Computed values

Formula, Symmetry, System, Functional, Result
BaGeF₆, "R3̄m, #166", "(112̄0) surface plane, 7.5 Å film", PBE+D3, calculated band-gap energy 5.58 eV
In₂Ga₃As₅, "F222, #22", "point defect Sn_Ga (site 1 of 2), 1 in 9", GGA-PBEsol, a-axis length 5.872 Å; length of lattice vector b 5.874 Å; c-axis lattice parameter 29.48 Å; mean dopant-site bond length (CN = 4) 2.657 Å; relative change in volume per atom 2.509 %